With r²SCAN, we obtain for a Ga vacancy with added 3 H near the interface of amorphous SiO2 on amorphous InGaZnO4 (2.6 Å into the amorphous InGaZnO4 from interface 1) (remark: one site in one model; the defect moves or rebonds away from this site; includes a wider rearrangement of the stack; not checked against measurements) a binding energy (positive if bound) relative to 3 free H atoms (charge +2 before and after) of 13.74 eV and a binding energy (positive if bound) relative to 3 free H atoms (Fermi level at the VBM of amorphous InGaZnO4) of 13.74 eV.